| formula | system | method | remark | result |
|---|---|---|---|---|
| oxidative attack of aqueous H2O2, together with NH3, on the Si–Ge bond of the SiGe model cluster SiH(OH)2-GeH3 | 3 further explicit waters, etchant at 1 mol/L, its parts already together, multistep oxidation | ωB97M-V/SMD//B3LYP-D4 | this method missed its lab check; the change with temperature is unreliable; ωB97M-V's barriers for Ge and SiGe are far above those from measured etch rates | Gibbs energy barrier at 80 °C (largest rise from the reactants or any minimum reached first) 63.2 kJ/mol; log10 of the Eyring rate per bond in s⁻¹ (80 °C, 1 mol/L of preassociated etchant) 3.5 |
| aqueous cleavage of the Si-O bond of Si(OH)3-OPO(OH)2 (a cluster model of phosphosilicate glass) by HF with H3PO4 | 3 further explicit waters, etchant at 1 mol/L, its parts already together, associative path | ωB97M-V/SMD//B3LYP-D4 | this method missed its lab check; the change with temperature is unreliable | Gibbs energy barrier at 80 °C (largest rise from the reactants or any minimum reached first) 51.8 kJ/mol; log10 of the Eyring rate per bond in s⁻¹ (80 °C, 1 mol/L of preassociated etchant) 5.2; Gibbs energy barrier at 160 °C (largest rise from the reactants or any minimum reached first) 72.0 kJ/mol; log10 of the Eyring rate per bond in s⁻¹ (160 °C, 1 mol/L of preassociated etchant) 4.3 |
| hydrolysis of the Ta–O bond in the Ta2O5 cluster model TaO(OH)2-OTaO(OH)2 by H2O in aqueous solution | 3 further explicit waters, in pure water, hydrolysis | ωB97M-V/SMD//B3LYP-D4 | this method missed its lab check; the change with temperature is unreliable; the metal has fewer neighbors than in many solids, so may react far more easily than its film; the metal may hold too few waters; ωB97M-V's barriers on metals are below measured ones; forms with a further bridge, which can be much lower, were left out | Gibbs energy barrier at 80 °C (largest rise from the reactants or any minimum reached first) 57.0 kJ/mol; log10 of the Eyring rate per bond in s⁻¹ (80 °C, in pure water) 4.4; Gibbs energy barrier at 160 °C (largest rise from the reactants or any minimum reached first) 58.6 kJ/mol; log10 of the Eyring rate per bond in s⁻¹ (160 °C, in pure water) 5.9 |
| acidic Si–C hydrolysis (cluster: Si(OH)3-CH3, model for: low-k SiCOH, etchant: aq. H3O⁺) | 2 further explicit waters, etchant at 1 mol/L, dissociative path | ωB97M-V/SMD//B3LYP-D4 | this method missed its lab check; the change with temperature is unreliable; probably too high, as the hydronium must stay beside the bond | Gibbs energy barrier at 80 °C (largest rise from the reactants or any minimum reached first) 173.2 kJ/mol; log10 of the Eyring rate per bond in s⁻¹ (80 °C, 1 mol/L of etchant) -12.8; Gibbs energy barrier at 160 °C (largest rise from the reactants or any minimum reached first) 186.4 kJ/mol; log10 of the Eyring rate per bond in s⁻¹ (160 °C, 1 mol/L of etchant) -9.5 |
| aqueous HF/H3PO4 etching of the B–O bond of B(OH)F-OSi(OH)3 (borosilicate glass cluster model) | 3 further explicit waters, etchant at 1 mol/L, its parts already together, associative path | ωB97M-V/SMD//B3LYP-D4 | this method missed its lab check; the change with temperature is unreliable; rough, as its top isn't a saddle | Gibbs energy barrier at 80 °C (largest rise from the reactants or any minimum reached first) 46.9 kJ/mol; log10 of the Eyring rate per bond in s⁻¹ (80 °C, 1 mol/L of preassociated etchant) 5.9; Gibbs energy barrier at 160 °C (largest rise from the reactants or any minimum reached first) 63.8 kJ/mol; log10 of the Eyring rate per bond in s⁻¹ (160 °C, 1 mol/L of preassociated etchant) 5.3 |
| HBr-induced splitting of AlCl2(H2O)-AsH2 (AlAs model cluster) at its Al–As bond under aqueous conditions | 3 further explicit waters, etchant at 1 mol/L, its parts already together, direct path with no adduct | ωB97M-V/SMD//B3LYP-D4 | this method missed its lab check; the change with temperature is unreliable; another path, with a much lower barrier, may be taken instead; the metal has fewer neighbors than in many solids, so may react far more easily than its film; the metal may hold too few waters; ωB97M-V's barriers on metals are below measured ones | Gibbs energy barrier at 80 °C (largest rise from the reactants or any minimum reached first) 37.8 kJ/mol; log10 of the Eyring rate per bond in s⁻¹ (80 °C, 1 mol/L of preassociated etchant) 7.3 |
| aqueous cleavage of the Si-O bond of Si(OH)3-OSO2OH (a cluster model of SiO2 in sulfuric acid) by OH⁻ with N(CH3)4⁺ | 3 further explicit waters, etchant at 1 mol/L, its parts already together, associative path | ωB97M-V/SMD//B3LYP-D4 | this method missed its lab check; the change with temperature is unreliable; rough, as its top isn't a saddle | Gibbs energy barrier at 80 °C (largest rise from the reactants or any minimum reached first) 45.3 kJ/mol; log10 of the Eyring rate per bond in s⁻¹ (80 °C, 1 mol/L of preassociated etchant) 6.2 |
| the aqueous cleavage of the Si-N bond of SiH3-NHSiH3 (a cluster model of hydrogen-rich nitride or polysilazane) by H3PO4 | 3 further explicit waters, etchant at 1 mol/L, associative path | ωB97M-V/SMD//B3LYP-D4 | this method missed its lab check; the change with temperature is unreliable; rough, as its top isn't a saddle; ωB97M-V's Si-N barriers are far below those from measured etch rates | Gibbs energy barrier at 80 °C (largest rise from the reactants or any minimum reached first) 65.2 kJ/mol; log10 of the Eyring rate per bond in s⁻¹ (80 °C, 1 mol/L of etchant) 3.2; Gibbs energy barrier at 160 °C (largest rise from the reactants or any minimum reached first) 81.2 kJ/mol; log10 of the Eyring rate per bond in s⁻¹ (160 °C, 1 mol/L of etchant) 3.2 |
| Si(CF3)(OH)2-OSiH3 cluster (modelling a low-k film or a silane monolayer) undergoing Si-O bond cleavage by HF2⁻ in water | 3 further explicit waters, etchant at 1 mol/L, associative path | ωB97M-V/SMD//B3LYP-D4 | this method missed its lab check; the change with temperature is unreliable | Gibbs energy barrier at 80 °C (largest rise from the reactants or any minimum reached first) 31.8 kJ/mol; log10 of the Eyring rate per bond in s⁻¹ (80 °C, 1 mol/L of etchant) 8.2 |
| the aqueous oxidation of the Si-Si bond of Si(OH)3-Si(SiH3)(GeH3)2 (a cluster model of SiGe) by peracetic acid | 3 further explicit waters, etchant at 1 mol/L, multistep oxidation | ωB97M-V/SMD//B3LYP-D4 | this method missed its lab check; the change with temperature is unreliable | Gibbs energy barrier at 80 °C (largest rise from the reactants or any minimum reached first) 82.6 kJ/mol; log10 of the Eyring rate per bond in s⁻¹ (80 °C, 1 mol/L of etchant) 0.6 |
| HBr-induced splitting of Zn(OH)(H2O)2-SeH (ZnSe model cluster) at its Zn–Se bond under aqueous conditions | 3 further explicit waters, etchant at 1 mol/L, its parts already together, a path on which the metal first binds the new group | ωB97M-V/SMD//B3LYP-D4 | this method missed its lab check; the change with temperature is unreliable; the metal has fewer neighbors than in many solids, so may react far more easily than its film; the metal may hold too few waters; ωB97M-V's barriers on metals are below measured ones | Gibbs energy barrier at 80 °C (largest rise from the reactants or any minimum reached first) 47.7 kJ/mol; log10 of the Eyring rate per bond in s⁻¹ (80 °C, 1 mol/L of preassociated etchant) 5.8 |
| aqueous cleavage of the Sn-O bond of Sn(OH)3-OGa(OH)2(H2O) (a cluster model of an oxide of In, Ga, Zn or Sn, such as IGZO or ITO) by acid hydrolysis with H3O⁺ | 3 further explicit waters, etchant at 1 mol/L, hydrolysis | ωB97M-V/SMD//B3LYP-D4 | this method missed its lab check; the change with temperature is unreliable; the metal has fewer neighbors than in many solids, so may react far more easily than its film; the metal may hold too few waters; ωB97M-V's barriers on metals are below measured ones; forms with a further bridge, which can be much lower, were left out | Gibbs energy barrier at 80 °C (largest rise from the reactants or any minimum reached first) 52.7 kJ/mol; log10 of the Eyring rate per bond in s⁻¹ (80 °C, 1 mol/L of etchant) 5.1; Gibbs energy barrier at 160 °C (largest rise from the reactants or any minimum reached first) 55.1 kJ/mol; log10 of the Eyring rate per bond in s⁻¹ (160 °C, 1 mol/L of etchant) 6.3 |